Computed values

AlPO4 [I-4]
functional: AFQMC on cohesion (against r2SCAN)
ΔE_coh (AFQMC − DFT): 0.00 eV/atom

perovskite CsCaF3
functional: AFQMC on cohesion (against r2SCAN)
ΔE_coh (AFQMC − DFT): -0.04 eV/atom

NaH [Pm-3m, #221]
functional: AFQMC on cohesion (against r2SCAN)
ΔE_coh (AFQMC − DFT): 0.04 eV/atom

Al2SiO2N2 [P2_1/m, #11]
functional: AFQMC on cohesion (against r2SCAN)
ΔE_coh (AFQMC − DFT): 0.02 eV/atom

double perovskite K2NaAlH6
functional: AFQMC on cohesion (against r2SCAN)
ΔE_coh (AFQMC − DFT): 0.02 eV/atom

AlAsO4 [I41md]
functional: AFQMC on cohesion (against r2SCAN)
ΔE_coh (AFQMC − DFT): 0.05 eV/atom

GaAlO3 [R-3, #148]
functional: AFQMC on cohesion (against r2SCAN)
ΔE_coh (AFQMC − DFT): 0.01 eV/atom

rock-salt CsH [Fm-3m]
functional: AFQMC on cohesion (against r2SCAN)
ΔE_coh (AFQMC − DFT): 0.07 eV/atom

BeB2 [F-43m, #216]
functional: AFQMC on cohesion (against r2SCAN+rVV10)
ΔE_coh (AFQMC − DFT): -0.36 eV/atom

B2 SrTe
functional: AFQMC on cohesion (against r2SCAN+rVV10)
ΔE_coh (AFQMC − DFT): -0.25 eV/atom

RbAgF4 [C2/m, #12]
functional: AFQMC on cohesion (against r2SCAN)
ΔE_coh (AFQMC − DFT): -0.17 eV/atom

B6P [R-3m, #166]
functional: AFQMC on cohesion (against r2SCAN)
ΔE_coh (AFQMC − DFT): -0.16 eV/atom

zinc-blende GaN [F-43m, #216]
functional: AFQMC on cohesion (against r2SCAN)
ΔE_coh (AFQMC − DFT): 0.11 eV/atom

BPO4 [C222_1, #20]
functional: AFQMC on cohesion (against r2SCAN)
ΔE_coh (AFQMC − DFT): -0.05 eV/atom

AlSb
functional: AFQMC on cohesion (against r2SCAN)
ΔE_coh (AFQMC − DFT): 0.14 eV/atom

RbNaO [P4/nmm]
functional: AFQMC on cohesion (against r2SCAN)
ΔE_coh (AFQMC − DFT): 0.02 eV/atom